DFT results

formula	symmetry	theory	result
La2Ag2In3	C2/m	r²SCAN	EFG tensor eigenvalue Vzz for La 3.32 ×10²¹ V/m²; EFG asymmetry (La) 0.31; size of the La NMR quadrupolar coupling CQ 16.6 MHz; highest nuclear quadrupole resonance frequency of lanthanum 3.51 MHz; EFG tensor eigenvalue Vzz for Ag -2.02 ×10²¹ V/m²; EFG asymmetry (Ag) 1
CuZnIn2	Amm2	r²SCAN	EFG tensor eigenvalue Vzz for Cu 2.14 ×10²¹ V/m²; EFG asymmetry (Cu) 0.19; size of the Cu NMR quadrupolar coupling CQ 11.4 MHz; highest nuclear quadrupole resonance frequency of copper 5.72 MHz; EFG tensor eigenvalue Vzz for Zn 4.57 ×10²¹ V/m²; EFG asymmetry (Zn) 0.22
GdMoC2	Pnma	r²SCAN	EFG tensor eigenvalue Vzz for Gd -4.86 ×10²¹ V/m²; EFG asymmetry (Gd) 0.54; size of the Gd NMR quadrupolar coupling CQ 149 MHz; highest nuclear quadrupole resonance frequency of gadolinium 78.1 MHz; EFG tensor eigenvalue Vzz for Mo -6.21 ×10²¹ V/m²; EFG asymmetry (Mo) 0.88
Mg2MoPd9	P4/mmm	r²SCAN	EFG tensor eigenvalue Vzz for Mg 0.17 ×10²¹ V/m²; EFG asymmetry (Mg) 0.00; size of the Mg NMR quadrupolar coupling CQ 0.817 MHz; highest nuclear quadrupole resonance frequency of magnesium 0.245 MHz; EFG tensor eigenvalue Vzz for Mo 1.43 ×10²¹ V/m²; EFG asymmetry (Mo) 0.00
La2Co2SnSi	P4mm	r²SCAN	EFG tensor eigenvalue Vzz for Si 0.71 ×10²¹ V/m²; EFG asymmetry (Si) 0.00
Na3Sc(PO4)2	C2/m	r²SCAN	EFG tensor eigenvalue Vzz for Sc -2.32 ×10²¹ V/m²; EFG asymmetry (Sc) 0.41; size of the Sc NMR quadrupolar coupling CQ 12.3 MHz; highest nuclear quadrupole resonance frequency of scandium 2.59 MHz; EFG tensor eigenvalue Vzz for P -2.35 ×10²¹ V/m²; EFG asymmetry (P) 0.13
LaYGeSe	R3m	r2SCAN+rVV10	EFG tensor eigenvalue Vzz for Ge 0.49 ×10²¹ V/m²; EFG asymmetry (Ge) 0.00; size of the Ge NMR quadrupolar coupling CQ 2.30 MHz; highest nuclear quadrupole resonance frequency of germanium 0.383 MHz; EFG tensor eigenvalue Vzz for Se -2.90 ×10²¹ V/m²; EFG asymmetry (Se) 0.00
In(O2)F4	C2/m	r2SCAN+rVV10	EFG tensor eigenvalue Vzz for In 2.40 ×10²¹ V/m²; EFG asymmetry (In) 0.36; size of the In NMR quadrupolar coupling CQ 44.7 MHz; highest nuclear quadrupole resonance frequency of indium 7.38 MHz; EFG tensor eigenvalue Vzz for O -15.4 ×10²¹ V/m²; EFG asymmetry (O) 0.11
Ni8ZnP2	P-1	r²SCAN	EFG tensor eigenvalue Vzz for Zn 6.60 ×10²¹ V/m²; EFG asymmetry (Zn) 0.12; size of the Zn NMR quadrupolar coupling CQ 19.5 MHz; highest nuclear quadrupole resonance frequency of zinc 5.83 MHz; EFG tensor eigenvalue Vzz for P -1.96 ×10²¹ V/m²; EFG asymmetry (P) 0.97
La2Ir3GaGe4	P-4m2	r²SCAN	EFG tensor eigenvalue Vzz for La -4.78 ×10²¹ V/m²; EFG asymmetry (La) 0.94; size of the La NMR quadrupolar coupling CQ 23.8 MHz; highest nuclear quadrupole resonance frequency of lanthanum 4.62 MHz; EFG tensor eigenvalue Vzz for Ga -5.74 ×10²¹ V/m²; EFG asymmetry (Ga) 0.00
La2AgIrO6	R-3	r²SCAN	EFG tensor eigenvalue Vzz for Ag 7.57 ×10²¹ V/m²; EFG asymmetry (Ag) 0.03; EFG tensor eigenvalue Vzz for La 14.2 ×10²¹ V/m²; EFG asymmetry (La) 0.02; size of the La NMR quadrupolar coupling CQ 70.9 MHz; highest nuclear quadrupole resonance frequency of lanthanum 15.2 MHz
CsRb2Cd2Cl7	I4/mmm	r2SCAN+rVV10	EFG tensor eigenvalue Vzz for Cs 1.25 ×10²¹ V/m²; EFG asymmetry (Cs) 0.00; size of the Cs NMR quadrupolar coupling CQ 0.104 MHz; highest nuclear quadrupole resonance frequency of cesium 0.022 MHz; EFG tensor eigenvalue Vzz for Rb -1.78 ×10²¹ V/m²; EFG asymmetry (Rb) 0.00
YHfAu4	P4/mmm	r²SCAN	EFG tensor eigenvalue Vzz for Y -1.19 ×10²¹ V/m²; EFG asymmetry (Y) 0.00; EFG tensor eigenvalue Vzz for Hf -8.95 ×10²¹ V/m²; EFG asymmetry (Hf) 0.00; size of the Hf NMR quadrupolar coupling CQ 729 MHz; highest nuclear quadrupole resonance frequency of hafnium 156 MHz
Mg2Ag4Zn	Cmmm	r²SCAN	EFG tensor eigenvalue Vzz for Mg 1.12 ×10²¹ V/m²; EFG asymmetry (Mg) 0.42; size of the Mg NMR quadrupolar coupling CQ 5.41 MHz; highest nuclear quadrupole resonance frequency of magnesium 1.57 MHz; EFG tensor eigenvalue Vzz for Zn -0.61 ×10²¹ V/m²; EFG asymmetry (Zn) 0.46
VPt8Ga2	C2/m	r²SCAN	EFG tensor eigenvalue Vzz for V -1.87 ×10²¹ V/m²; EFG asymmetry (V) 0.20; size of the V NMR quadrupolar coupling CQ 2.35 MHz; highest nuclear quadrupole resonance frequency of vanadium 0.501 MHz; EFG tensor eigenvalue Vzz for Ga -4.52 ×10²¹ V/m²; EFG asymmetry (Ga) 0.53
Li2CeSnBr8	P-1	r2SCAN+rVV10	EFG tensor eigenvalue Vzz for Li 0.068 ×10²¹ V/m²; EFG asymmetry (Li) 0.80; size of the Li NMR quadrupolar coupling CQ 0.065 MHz; highest nuclear quadrupole resonance frequency of lithium 0.036 MHz; EFG tensor eigenvalue Vzz for Sn -6.83 ×10²¹ V/m²; EFG asymmetry (Sn) 0.80